First-principles data

rhombohedral Hf2Nb2WC5 [R3m], C-site O (next to 3 Hf and 3 W), 1 in 20 by GGA-PBEsol → mean density of states in a window of roughly ±0.4 eV centred on EF 0.299 states/eV per atom